* gaseous Ru(OMe)2, name: dimethoxoruthenium: r2SCAN-D4//ωB97X-D3(BJ) (remark: the singlet is spin-contaminated, so the true gap may differ much) electronic energy of the singlet relative to the quintet 0.40 eV